First-principles data

* amorphous SiO2 with 4.1 OH per nm², (ethylcyclopentadienyl)(pyrrolyl)ruthenium adsorbed, 1.45 nm² cell: ωB97M-V//r2SCAN+rVV10 (remark: not checked against measurements; one patch of a glass that a learned potential made; the slab has a lower form) energy change on adsorption of the intact molecule (negative if bound) -1.49 eV
* amorphous Si3N4 with 4.3 NH2 and 4.3 NH per nm², (ethylcyclopentadienyl)(pyrrolyl)ruthenium adsorbed on a full inhibitor layer of acetic acid (bound by AcOH + NH2* → C2H3O2* + NH3; 4.3 per nm²), 1.16 nm² cell: r2SCAN+rVV10 (remark: not checked against measurements; one patch of a glass that a learned potential made; the slab has a lower form) energy change on adsorption of the intact molecule (negative if bound) -0.86 eV
* Ru(0001) (clean surface), HfCl4 adsorbed on a full inhibitor layer of acetic acid (bound by AcOH → C2H3O2* + ½ H2; 7.6 per nm²), lateral cell area: 1.57 nm²: optB88-vdW//r2SCAN+rVV10 (remark: not checked against measurements) energy change on adsorption of the intact molecule (negative if bound) -0.47 eV
* bare W(110), MoCl5 adsorbed on a full inhibitor layer of trimethoxy(phenyl)silane (bound by SiPh(OMe)3 → SiC9H13O3* + ½ H2; 1.3 per nm²), less one molecule per cell,, 1.48 nm² cell: r2SCAN+rVV10 (remark: not checked against measurements) energy change on adsorption of the intact molecule (negative if bound) -6.90 eV
* clean (100)-oriented TiN surface, tricarbonyl(2,3-dimethylbutadiene)ruthenium adsorbed on a full inhibitor layer of 3-hexyne (bound by hexyne → C6H9* + ½ H2; 2.8 per nm²), less one molecule per cell,, lateral cell area: 1.78 nm²: optB88-vdW//r2SCAN+rVV10 (remark: not checked against measurements; its electronic state is in doubt; the adsorbed precursor has a lower state, perhaps behind a barrier) energy change on adsorption of the intact molecule (negative if bound) -1.06 eV
* non-crystalline HfO₂ with 6.7 surface OH groups per square nanometer, bis(cyclopentadienyl)dimethylhafnium adsorbed, lateral cell area: 1.19 nm²: ωB97M-V//r2SCAN+rVV10 (remark: not checked against measurements; one patch of a glass that a learned potential made) energy change on adsorption of the intact molecule (negative if bound) -1.31 eV
* bare noncrystalline Al₂O₃, MoCl5 adsorbed, lateral cell area: 1.11 nm²: optB88-vdW//r2SCAN+rVV10 (remark: not checked against measurements; one patch of a glass that a learned potential made; the adsorbed molecule has a nearly broken bond) energy change on adsorption of the intact molecule (negative if bound) -2.72 eV